DFT results

A (001)-oriented surface of FeNi₄ [Immm] (6.1 Å thick layer) was studied in PW91, where its computed energy band gap equals 0.00 eV.

A freestanding sheet of CdSn₅O₆ [Pmm2] (2-layer-thick film) was studied in DFT-LDA, where its computed minimum direct energy gap equals 0.584 eV.

Within DFT (PBE), Zr4NiPd3Sn4 [P-43m] is found to have a bulk modulus B0 of 119 GPa.

Within r2SCAN meta-GGA, neutral Ga on the Cu site (site 1 of 2) in Cu₆GaSn [P6̄m2] (24 atoms per supercell) is found to have an average DOS within approximately ±0.4 eV of the Fermi level of 0.259 states/eV per atom.

A (001)-oriented surface of ordered Ge₀.₅Si₀.₅O₂ [P2₁] (14.1 Å thick layer) was studied in PBEsol+D3 (remark: doubtful: it includes the strain energy of another functional's geometry), where its surface energy equals 1.71 J/m2.

A (112̄0)-oriented surface of ordered Cd₀.₄Zn₀.₆S [R3m] (7.8 Å thick layer) was studied in DFT (PBEsol), where its average distance from each atom to its closest neighbor equals 2.313 Å, its z_max − z_min of the slab's atomic positions equals 6.653 Å and its minimum atomic pair distance r_min equals 2.240 Å.

A (101)-oriented surface of KNi₂Se₂ [I4/mmm] (7.4 Å thick layer) was studied in PET-OMat-S (machine-learned potential), where its surface energy equals 0.30 J/m2.

A neutral In vacancy defect (site 6 of 6) in In₆P₅Sb [P1] (36-atom supercell, referenced to the pure elements) was studied in DFT (PBEsol), where its E_form equals 3.70 eV.

A freestanding sheet of beryllium chloride [P3̄m1] (thickness 1 layer) was studied in PBE+D3(BJ), where its EA equals 1.69 eV.

Within optB88-vdW, a (010)-oriented surface of HfPtSi₂ [Pmc2₁] (13.6 Å thick layer) is found to have a computed energy band gap of 0.00 eV.

Within PBEsol+D3, Ga substituting for Zn (next to 1 Se and 3 Te) in CdZnSeTe [P1] (1 in every 6 substituted) (remark: doubtful: it includes the strain energy of another functional's geometry) is found to have a substitution energy of 0.50 eV.

A freestanding sheet of ZrSnS₄ [C2/m] (3-layer-thick film) was studied in r2SCAN+rVV10, where its energy of cleavage equals 0.29 J/m2.

Within r2SCAN meta-GGA, the (111) surface of AuIn2 [Fm-3m] (7.5 Å film) (remark: doubtful: it includes the strain energy of another functional's geometry) is found to have a surface energy of 0.62 J/m2.

Within r2SCAN meta-GGA, a neutral Pb vacancy defect in PbSiGe₂ [Pmn2₁] (32 atoms per supercell) is found to have an average DOS within approximately ±0.4 eV of the Fermi level of 0.238 states/eV per atom.

A (110)-oriented surface of hafnium silicate [I4₁/amd] (7.0 Å thick layer) was studied in HSE06@PBE, where its E_vac − E_VBM equals 9.15 eV.

Within PET-MAD-S 1.6 (machine-learned potential), Zn2SiGeN4 [P21] is found to have a cell volume per atom of 11.4 Å³/atom.